Calculated properties

YbPd2Si (Pnma), (010) facet, 3.4 Å thick layer; optPBE-vdW; work function: 4.73 eV
La3Rh2In3 (C2/m), (010) surface, 4.8 Å film; DFT-HSE06; work function: 3.11 eV
Ba4Sr2Ca3 (C2/m), (001) facet, 9.9 Å thick layer; DFT-HSE06; work function: 2.32 eV
Pt2ZnSi2 (C2/m), (110) facet, 16.5 Å thick layer; DFT-HSE06; work function: 4.90 eV
ZrCu3 (P63/mmc), (0001) facet, 4.2 Å thick layer; WC; work function: 4.04 eV
TaMn2S6, sheet; BEEF-vdW; work function: 5.73 eV
CoNi3Cu2 (P3m1), (11-20) facet, 4.9 Å thick layer; DFT-r2SCAN; work function: 4.35 eV
Bi2Pd (Fm-3m), (110) facet, 14.3 Å thick layer; MGGAC; work function: 4.40 eV
Zr4CN (I41md), (110) facet, 8.1 Å thick layer; v2-sregTM; work function: 3.22 eV
BaIrPdIn2 (P4/nmm), (100) facet, 4.7 Å thick layer; vdW-DF2; work function: 3.28 eV
CaIn3Bi2 (C2/c), (001) surface, 13.2 Å film; HISS; work function: 4.07 eV
Co2Ni (I41/amd), (001) facet, 10.3 Å thick layer; DFT-PBEsol; work function: 4.81 eV
In2AlN3 (P-3m1), (11-20) facet, 7.9 Å thick layer; DFT-r2SCAN; work function: 4.55 eV
MgAuZn2 (I-4m2), (100) facet, 10.1 Å thick layer; HSEsol+SOC (remark: doubtful); work function: 4.18 eV
In2Se (P-3m1), (10-11) surface, 8.9 Å film; r2SCAN+rVV10; work function: 3.86 eV
RhPt5Pd4 (P4/mmm), (101) surface, 10.9 Å film; N12; work function: 4.74 eV